DFT results

DFT-HSE06 gives NiAgSn6 intermetallic (P-3) (remark: doubtful: it includes the strain energy of another functional's geometry) a ΔE_f of 0.09 eV per atom.
DFT-r2SCAN gives Ru2Rh3Ag3 intermetallic (Pmm2) (remark: doubtful: it includes the strain energy of another functional's geometry) a ΔE_f of 0.40 eV per atom.
rVV10 predicts that Nb2Ta2S7Te (Pm) has a ΔE_f of -1.05 eV per atom.
DFT-HSE06 predicts that NbAg4 intermetallic (I4/m) has a ΔE_f of 0.39 eV per atom.
PET-OMat-S (machine-learned potential) gives MgFePdPt intermetallic (Pmm2) a ΔE_f of -0.42 eV per atom.
SevenNet-0 (machine-learned potential) gives PbHg3Te4 (lead mercury telluride) (I-42m) a ΔE_f of -0.22 eV per atom.
DFT-r2SCAN gives InAl4N2P3 (R3m) a ΔE_f of -0.64 eV per atom.
rMS-RPBEl gives Zn3Y2O6 (zinc yttrium oxide) (R3m) (remark: doubtful: it includes the strain energy of another functional's geometry) a ΔE_f of -2.11 eV per atom.
DFT-HSE06 gives PdHgCu3 intermetallic (C2/c) (remark: doubtful: it includes the strain energy of another functional's geometry) a ΔE_f of -0.11 eV per atom.
DFT-PBEsol gives Cu2GaBSe4 (Ama2) a ΔE_f of -0.25 eV per atom.
DFT-r2SCAN gives LiSc4Co2 intermetallic (R-3m) (remark: doubtful: it relaxed to a cell whose proportions differ from the given one's by over 8%) a ΔE_f of -0.06 eV per atom.
MACE-MPA-0 (machine-learned potential) gives Cu6AlGaPtO8 (F-43m) a ΔE_f of -0.88 eV per atom.
DFT-PBEsol gives Ti2TaCu6 intermetallic (P6/mmm) a ΔE_f of -0.08 eV per atom.
PET-OMAD-S (machine-learned potential) gives RhInCu2 (Pmm2) a ΔE_f of -0.01 eV per atom.
DFT-HSE06 predicts that Co2Fe5Pd3 intermetallic (P2/m) has a ΔE_f of -0.35 eV per atom.
DFT-r2SCAN gives CdHgZn3Se5 (R3m) a ΔE_f of -0.68 eV per atom.